DFT results

According to PBE0-D3(BJ)/SMD//B3LYP-D4, the reaction in which H2SO5 oxidises the Ge–Ge bond of the germanium model fragment GeH(OH)2-GeH3 in an aqueous medium (3 extra explicit water molecules, etchant 1 M with components pre-complexed, non-lowest alternative, multi-step oxidation) (remark: this method missed its lab check; ωB97M-V's barriers for Ge and SiGe are far above those from measured etch rates) has a ΔG‡ at 25 °C (maximum rise in G from the reactants or any prior minimum) of 78.8 kJ/mol.

At the r2SCAN-D4/SMD//B3LYP-D4 with 12 explicit outer waters level, the aqueous equilibrium [Ca(H2O)8]²⁺ + C2H4O7P2⁴⁻ ⇌ [Ca(C2H4O7P2)(H2O)5]²⁻ + 3 H2O (ligand, in any protonation state: 1-hydroxyethane-1,1-diphosphonate) (remark: the same calculation in ωB97M-V/SMD missed its lab check; the method's mean absolute error on like measurements is 2.9 log units) shows a base-10 logarithm of the binding constant K at 25 °C of 10.8.

At the HSE06 on r2SCAN geometries level, the 12 In atoms in amorphous In-Ga oxide (In:Ga = 1:5) (defect-free, quenched sample 3) (remark: such values missed their lab check, which had only other elements; a learned potential made the glass) shows an avg. ¹¹⁵In QCC magnitude (C_Q, all sites) of 220 MHz, a mean indium-115 quadrupolar coupling magnitude C_Q for the 5 atoms with 5 oxygen nearest neighbours of 224 MHz and a mean indium-115 quadrupolar coupling magnitude C_Q for the 7 atoms with 6 oxygen nearest neighbours of 217 MHz.

According to rev-vdW-DF2, an ordered monolayer of the phosphonic acid C12H27O3P (R-PO(OH)2 → RPO3H* + ½ H2, R = dodecyl) on bare Nb(110) substrate (3.72 molecules per square nanometre, with 2 in the computational cell) (remark: this kind of calculation missed its lab check; such tilts were far too large) has an average tail tilt angle from the surface normal of 49 deg.

According to harmonic transition-state theory on optB88-vdW//rev-vdW-DF2, Ta(CH3O)3(NH2)(a) + H(a) → Ta(CH3O)2(NH2)(a) + CH3OH(a) on an ε-TaN(10-11) slab terminated by N atoms (remark: the same calculation in rev-vdW-DF2 missed its lab check on barriers; a much lower path may exist; only an estimate, as no saddle converged) has a log10 of the site-normalized forward rate constant in s⁻¹ at unit coverages, 200 °C of -9.0, a log10 of the site-normalized forward rate constant in s⁻¹ at unit coverages, 300 °C of -4.7, a log10 of the site-normalized forward rate constant in s⁻¹ at unit coverages, 400 °C of -1.7 and a 300 °C reverse rate constant per site at unit coverages, log10(k/s⁻¹) of 9.5.

According to LAK on r2SCAN geometries, an O atom (bonded to 3 In and 1 Ga; 2.96 Å from the defect) at interstitial H (charge -1; as a hydroxyl; nearest metals Ga at 2.6 Å, In at 2.7 Å, In at 2.8 Å, In at 3.0 Å and In at 3.4 Å) in amorphous 3:2:1 indium-gallium-zinc oxide (remark: such values missed their lab check; a learned potential made the glass; it may ionize in a larger cell; metals trap two of the electrons, and in HSE06 such forms are almost never as stable as charge +1) has a ¹⁷O C_Q of -2.16 MHz.

According to transition-state theory with Eckart tunneling on PBE0-D3(BJ)//ωB97X-D3(BJ), SiHFI2 + HF → SiF2I2 + H2 (gas-phase protonolysis) (remark: the same calculation in ωB97M-V missed its lab check on rates) has a log10(k∞/cm³ molecule⁻¹ s⁻¹) at 100 °C of -31.1, a log10(k∞/cm³ molecule⁻¹ s⁻¹) at 200 °C of -27.4, a log10(k∞/cm³ molecule⁻¹ s⁻¹) at 300 °C of -24.9 and a log10(k∞/cm³ molecule⁻¹ s⁻¹) at 400 °C of -23.2.

At the r2SCAN+rVV10 level, the reaction Ge-Se + NH3 → Ge-NH2 + H-Se of one molecule with one Ge-Se bond in a-GeSe2 (post-reaction structure for one scissile bond (2.37 Å, chosen for a low TS), attacked Ge center bound to 4 Se, leaving-group Se to 2 Ge at 101° to the scissile bond) (remark: a learned potential made the glass) shows a Bader charge on the attacked Ge atom of 1.32 e, a Bader charge of the leaving selenium of -0.11 e, an atoms-in-molecules (AIM) net charge of the molecule's nitrogen of -1.32 e and a Bader charge q(H) of the transferred atom of -0.07 e.

According to r2SCAN meta-GGA, In migration by the interstitial mechanism in NiSi2 (Fm-3m) has a QTAIM charge of In in the ground-state configuration of 0.59 e, a m_In, lowest-energy state of 0 Bohr magnetons, a relaxation volume in the lowest-energy state of 27.9 Å^3, a minimum In-Ni distance in the ground state of 2.52 Å and a minimum In-Si distance in the ground state of 2.73 Å.

At the r2SCAN ΔSCF level, Be on Ga's site next to Sn on Ga's site in zinc-blende GaAs (F-43m) (charge 0, atom: As with 1 Be at 2.30 Å, 2 Ga at 2.46 Å and 1 Sn at 2.60 Å, 2.3 Å from the defect) (remark: such values missed their lab check; one k-point can split like atoms by about 0.3 eV) shows an EB(As 3d) − EB(As 3d, perfect crystal) of 0.06 eV, an initial-state contribution to the As 3d core-level shift relative to the perfect crystal of 0.07 eV and a final-state relaxation contribution to the As 3d BE shift from the perfect-lattice value of -0.01 eV.

According to PBEsol ΔSCF on r2SCAN+rVV10 geometries, a surface Al atom (bonded to 3 N, and to O of the adsorbate; level with the adsorbate-free surface's top heavy atom; Al-N 1.78 to 1.90 Å, Al-adsorbate O 1.87 Å; one of 2 alike) beside reacted dicobalt hexacarbonyl tert-butylacetylene (rearranged) on clean AlN(10-10) surface (surface coverage 0.59 nm⁻²) (remark: its lab check passed, but had no case like this; other products may be lower) has an Al 2p3/2 binding energy shift relative to the substrate peak of 0.28 eV.

At the r2SCAN+rVV10 level, the band of the Ga-O stretch of O bonded to Ga and Si (one mode per cell) at the reacting site after the step O-SiH2(NHtBu)* + H2O → O-SiH2(OH)* + tBuNH2 (earlier: SiH2(NHtBu)2 binds at O-H and loses NHtBu as tBuNH2) on OH-terminated amorphous InGaZnO4 (6.9 OH nm⁻²) (lateral cell size 1.2 nm²) (remark: not checked against measurements; one small patch, and a learned potential made the glass; the product may have lower forms) shows an out-of-plane IR intensity per cell of 7.2 km/mol.

According to harmonic transition-state theory on rev-vdW-DF2, HCOOH* → COOH* + H* on Mo(321) precovered with 7.2 Cl/nm² (simulation cell of 1.11 nm² in the surface plane) (remark: this method missed its lab check on clean surfaces' barriers; the layer rearranges into a higher form than its reference, and a lower one may exist; the barrier may be too high, as the path starts above the reactants' lowest state) has a log10 of the forward rate coefficient in s⁻¹ at 200 °C of 7.4, a log10 of the forward rate coefficient in s⁻¹ at 300 °C of 8.3 and a log10 of the forward rate coefficient in s⁻¹ at 400 °C of 9.0.

At the PBEsol ΔSCF on HSE06 geometries level, an O atom (bonded to 1 H at 0.98 Å and 2 Hf at 2.17 to 2.26 Å; bonded to the added H; 2.1 Å into the amorphous HfO2 from the interface) at interstitial H (charge +1; 1.9 Å into the amorphous HfO2 from the interface) in a stack of amorphous HfO2 on amorphous Al2O3 (remark: atoms' shifts narrowly missed their lab check; one small model of the interface; includes a wider rearrangement of the stack) shows a change in the same atom's O 1s binding energy on introducing the defect of 1.52 eV, an O 1s core-level shift in the initial-state approximation, with respect to the same atom in the absence of the defect of 0.79 eV and a final-state relaxation contribution to the O 1s BE shift vs. the same atom with no defect of 0.73 eV.

At the r2SCAN+rVV10 level, a free-standing (110) film of 8 cation layers cut from cubic (Fm-3m) ZrO2 (with 3 H2O taken up on each face per 36 Å² cell) (remark: not checked against measurements; the film left that phase as it relaxed, and what it became depends on the search; some molecules are loosely bound and turn easily; sensitive to the arrangement of H) shows a d_1,2 (cation layers numbered from the higher-E_vac surface) of 1.658 Å, a d_2,3 (cation layers numbered from the higher-E_vac surface) of 2.032 Å, a d_3,4 (cation layers numbered from the higher-E_vac surface) of 1.653 Å, a d_4,5 (cation layers numbered from the higher-E_vac surface) of 2.033 Å, a d_5,6 (cation layers numbered from the higher-E_vac surface) of 1.655 Å and a d_6,7 (cation layers numbered from the higher-E_vac surface) of 2.021 Å.

At the RPBE on r2SCAN geometries level, dissolved Ni in RhAl (Pm-3m) (rich limits set by the pure elements or spontaneous vacancies, ignoring other compounds) (remark: the same calculation in r2SCAN missed its lab check) shows a Rh-rich equilibrium activation enthalpy of diffusion via V_Al, with its most stable site as the zero of energy of 2.73 eV and an equilibrium Ea for Al-vacancy-assisted diffusion from the ground-state site, Al-rich of 6.26 eV.